cubic platinum (Pt) (Fm-3m), interstitial F (F<sub>i</sub>) diffusion by RPBE on rescaled r²SCAN geometries (remark: not checked against measurements; run without spin, though r2SCAN would give the crystal moments) -> migration barrier for 3D diffusion without ZPE correction 0.62 eV, energy barrier to diffusion in 3D with zero-point vibrational energy from r2SCAN 0.62 eV
TiSi (Pnma), F migration by the interstitial mechanism by r2SCAN (remark: not checked against measurements) -> migration barrier for 3D diffusion without ZPE correction 1.55 eV, migration energy for three-dimensional diffusion including zero-point energy 1.54 eV
Ti (P63/mmc), H migration by the interstitial mechanism by RPBE on rescaled r²SCAN geometries (remark: the same calculation in r2SCAN missed its lab check on activation energies) -> migration barrier for 3D diffusion without ZPE correction 0.47 eV, energy barrier to diffusion in 3D with zero-point vibrational energy from r2SCAN 0.49 eV
hexagonal elemental ruthenium (Ru) (P6<sub>3</sub>/mmc), interstitial Br (Br<sub>i</sub>) diffusion by PBEsol on rescaled r²SCAN geometries (remark: not checked against measurements; the small cell strains the interstitial, raising its energy; the small cell strains the saddle, raising its energy) -> migration barrier for 3D diffusion without ZPE correction 0.97 eV, energy barrier to diffusion in 3D with zero-point vibrational energy from r2SCAN 0.94 eV
AuAl2 (Fm-3m), Cl migration by the interstitial mechanism by r2SCAN (remark: not checked against measurements; the barrier differs much at the rougher settings that chose the path; reaching this path from the most stable site may cost more) -> migration barrier for 3D diffusion without ZPE correction 0.34 eV, migration energy for three-dimensional diffusion including zero-point energy 0.35 eV
cubic scandium trialuminide (Al<sub>3</sub>Sc) (Pm-3m), interstitial I (I<sub>i</sub>) diffusion, in its equilibrium configuration I kicks out a host Al atom and occupies its site by r2SCAN (remark: not checked against measurements; the small cell strains the interstitial, raising its energy; the small cell strains the saddle, raising its energy) -> migration barrier for 3D diffusion without ZPE correction 1.34 eV, migration energy for three-dimensional diffusion including zero-point energy 1.34 eV
cubic molybdenum (Mo) (Im-3m), interstitial Ar (Ar<sub>i</sub>) diffusion by r2SCAN (remark: not checked against measurements) -> migration barrier for 3D diffusion without ZPE correction 0.20 eV, migration energy for three-dimensional diffusion including zero-point energy 0.18 eV
cubic vanadium metal (V) (Im-3m), interstitial O (O<sub>i</sub>) diffusion by r²SCAN+rVV10 on rescaled r²SCAN geometries (remark: the same calculation in r2SCAN missed its lab check on diffusivities; run without spin, though r2SCAN would give the crystal moments) -> migration barrier for 3D diffusion without ZPE correction 1.34 eV, energy barrier to diffusion in 3D with zero-point vibrational energy from r2SCAN 1.31 eV
cubic trinickel aluminide (Ni<sub>3</sub>Al) (Pm-3m), interstitial F (F<sub>i</sub>) diffusion by r²SCAN+rVV10 on rescaled r²SCAN geometries (remark: not checked against measurements; run without spin, though r2SCAN would give the crystal moments) -> migration barrier for 3D diffusion without ZPE correction 0.49 eV, energy barrier to diffusion in 3D with zero-point vibrational energy from r2SCAN 0.45 eV
tetragonal titanium monoaluminide (TiAl) (P4/mmm), interstitial B (B<sub>i</sub>) diffusion by PBEsol on rescaled r²SCAN geometries (remark: not checked against measurements; run without spin, though r2SCAN would give the crystal moments) -> migration barrier for 3D diffusion without ZPE correction 2.16 eV, energy barrier to diffusion in 3D with zero-point vibrational energy from r2SCAN 2.11 eV
hexagonal cobalt metal (Co) (P6<sub>3</sub>/mmc), interstitial O (O<sub>i</sub>) diffusion, spin-polarized, FM order by PBEsol on rescaled RPBE geometries (remark: the same calculation in RPBE missed its lab check on diffusivities) -> migration barrier for 3D diffusion without ZPE correction 1.02 eV, E<sub>m</sub> for 3D diffusion (incl. RPBE ZPE) 1.01 eV
hexagonal tantalum(III) nitride (TaN) (P-62m), interstitial Cl (Cl<sub>i</sub>) diffusion, in its equilibrium configuration Cl kicks out a host N atom and occupies its site by r2SCAN (remark: not checked against measurements; the small cell strains the interstitial, raising its energy; the small cell strains the saddle, raising its energy; a lower path may have been missed) -> migration barrier for 3D diffusion without ZPE correction 4.21 eV, migration energy for three-dimensional diffusion including zero-point energy 4.21 eV
cubic hafnium(III) nitride (HfN) (Fm-3m), interstitial H (H<sub>i</sub>) diffusion by r2SCAN (remark: not checked against measurements) -> migration barrier for 3D diffusion without ZPE correction 1.45 eV, migration energy for three-dimensional diffusion including zero-point energy 1.42 eV
cubic tantalum(IV) carbide (TaC) (Fm-3m), interstitial H (H<sub>i</sub>) diffusion by r²SCAN+rVV10 on rescaled r²SCAN geometries (remark: not checked against measurements) -> migration barrier for 3D diffusion without ZPE correction 0.43 eV, energy barrier to diffusion in 3D with zero-point vibrational energy from r2SCAN 0.30 eV
Ta (Im-3m), C migration by the interstitial mechanism by RPBE on rescaled r²SCAN geometries (remark: the same calculation in r2SCAN missed its lab check on diffusivities) -> migration barrier for 3D diffusion without ZPE correction 1.48 eV, energy barrier to diffusion in 3D with zero-point vibrational energy from r2SCAN 1.45 eV
cubic copper (Cu) (Fm-3m), interstitial H (H<sub>i</sub>) diffusion by r²SCAN+rVV10 on rescaled r²SCAN geometries (remark: the same calculation in r2SCAN missed its lab check on activation energies) -> migration barrier for 3D diffusion without ZPE correction 0.39 eV, energy barrier to diffusion in 3D with zero-point vibrational energy from r2SCAN 0.43 eV
Ta2N (P-31m), F migration by the interstitial mechanism by r2SCAN (remark: not checked against measurements; reaching this path from the most stable site may cost more) -> migration barrier for 3D diffusion without ZPE correction 1.23 eV, migration energy for three-dimensional diffusion including zero-point energy 1.21 eV
cubic cobalt monoaluminide (CoAl) (Pm-3m), interstitial O (O<sub>i</sub>) diffusion by RPBE on rescaled r²SCAN geometries (remark: not checked against measurements; run without spin, though r2SCAN would give the crystal moments; the barrier differs much at the rougher settings that chose the path) -> migration barrier for 3D diffusion without ZPE correction 0.26 eV, energy barrier to diffusion in 3D with zero-point vibrational energy from r2SCAN 0.26 eV
cubic Al1 Mo3 (Pm-3n), interstitial H (H<sub>i</sub>) diffusion by RPBE on rescaled r²SCAN geometries (remark: not checked against measurements) -> migration barrier for 3D diffusion without ZPE correction 0.32 eV, energy barrier to diffusion in 3D with zero-point vibrational energy from r2SCAN 0.31 eV
NiAl (Pm-3m), Br migration by the interstitial mechanism by r²SCAN+rVV10 on rescaled r²SCAN geometries (remark: not checked against measurements; the small cell strains the interstitial, raising its energy; the small cell strains the saddle, raising its energy) -> migration barrier for 3D diffusion without ZPE correction 0.38 eV, energy barrier to diffusion in 3D with zero-point vibrational energy from r2SCAN 0.37 eV
W (Im-3m), Cl migration by the interstitial mechanism by r2SCAN (remark: not checked against measurements) -> migration barrier for 3D diffusion without ZPE correction 0.18 eV, migration energy for three-dimensional diffusion including zero-point energy 0.16 eV
orthorhombic rhodium monosilicide (RhSi) (Pnma), interstitial O (O<sub>i</sub>) diffusion by PBEsol on rescaled r²SCAN geometries (remark: not checked against measurements) -> migration barrier for 3D diffusion without ZPE correction 1.43 eV, energy barrier to diffusion in 3D with zero-point vibrational energy from r2SCAN 1.40 eV
orthorhombic dinickel silicide (Ni<sub>2</sub>Si) (Pnma), interstitial F (F<sub>i</sub>) diffusion by r²SCAN+rVV10 on rescaled r²SCAN geometries (remark: not checked against measurements) -> migration barrier for 3D diffusion without ZPE correction 0.76 eV, energy barrier to diffusion in 3D with zero-point vibrational energy from r2SCAN 0.73 eV
cubic palladium (Pd) (Fm-3m), interstitial H (H<sub>i</sub>) diffusion by PBEsol on rescaled r²SCAN geometries (remark: the same calculation in r2SCAN missed its lab check on activation energies; run without spin, though r2SCAN would give the crystal moments) -> migration barrier for 3D diffusion without ZPE correction 0.27 eV, energy barrier to diffusion in 3D with zero-point vibrational energy from r2SCAN 0.39 eV